Computed values

Rb2La2USe6 (C2/m, no. 12)
functional: r2SCAN+rVV10
n(Rb 4p) per atom summed over filled states: 6.0
occupied Rb 4p band center relative to the valence band maximum: -11.00 eV
n(La 5d) per atom summed over filled states: 1.7
n(La 4f) per atom summed over filled states: 0.2
occupied La 4f band center relative to the valence band maximum: -1.53 eV
n(U 6d) per atom summed over filled states: 2.3

CuAlSi (F-43m, no. 216)
functional: r²SCAN
n(Cu 3d) per atom summed over filled states: 9.6
occupied Cu 3d band centre relative to E_F: -5.04 eV
n(Al 3p) per atom summed over filled states: 2.1
occupied Al 3p band centre relative to E_F: -5.24 eV
n(Si 3p) per atom summed over filled states: 3.1
occupied Si 3p band centre relative to E_F: -4.21 eV

CsAuC2 (P4/mmm, no. 123)
functional: r²SCAN
r²SCAN energy gap without spin-orbit interaction: 2.07 eV

MgPd6Sb2 (C2/m, no. 12)
functional: r²SCAN
n(Pd 4d) per atom summed over filled states: 9.4
occupied Pd 4d band centre relative to E_F: -3.09 eV
n(Sb 5s) per atom summed over filled states: 1.6
occupied Sb 5s band centre relative to E_F: -10.39 eV
n(Sb 5p) per atom summed over filled states: 3.4
occupied Sb 5p band centre relative to E_F: -4.52 eV

Ca4NpN4 (C2/m, no. 12)
functional: r²SCAN
nearest-neighbour Np–N distance: 2.17 Å
nearest-neighbour Ca–N distance: 2.41 Å

cesium hexafluorouranate(V) (R-3, no. 148)
functional: r2SCAN+U
average Cs Bader charge: 0.96 e
average U Bader charge: 3.15 e
average F Bader charge: -0.68 e

CdBr2 (P63mc)
functional: r2SCAN+rVV10
mean Bader atomic volume of cadmium: 16.8 Å^3
mean Bader atomic volume of bromine: 34.5 Å^3

K2Ce2S5 (Cmce, no. 64)
functional: r2SCAN+rVV10
calculated E_g: 0.7 eV

CsNaPtSb2 (Cmcm, no. 63)
functional: r2SCAN + spin-orbit coupling
SOC-induced valence-band spin splitting: 0.00 meV
spin-splitting parameter α of the valence band: 0.00 eV Å
magnitude of the conduction-band spin splitting: 0.00 meV
spin-splitting coefficient α for conduction electrons: 0.00 eV Å

ScMgAgIn (F-43m, no. 216)
functional: r²SCAN
bulk modulus B_0: 72 GPa

V2Fe3Zn (P4/mmm)
functional: r²SCAN
net magnetic moment μ: 0.0 μB per atom

MgTiN2 (Pnma, no. 62)
functional: r²SCAN
elastic constant C44: 155 GPa
elastic constant C55: 46.1 GPa
elastic constant C66: 139 GPa

Y2Rh2In (Immm, no. 71)
functional: r²SCAN
elastic constant C11: 170 GPa
elastic constant C12: 96.2 GPa
elastic constant C13: 87.1 GPa
elastic constant C22: 193 GPa
elastic constant C23: 54.3 GPa
elastic constant C33: 153 GPa

Ti2PtZn (I4/mmm, no. 139)
functional: r²SCAN
enthalpy of formation: -0.6 eV per atom

CaTi2O5 (Pbam)
functional: r²SCAN
VB1–VB2 splitting: 0.00 eV

RbYbSb (P4/nmm)
functional: r2SCAN+rVV10
E_above_hull: 0.0 meV per atom
cohesive energy per atom: 2.88 eV per atom
density ρ: 5.35 g cm⁻³
formation energy with SOC: -0.899 eV per atom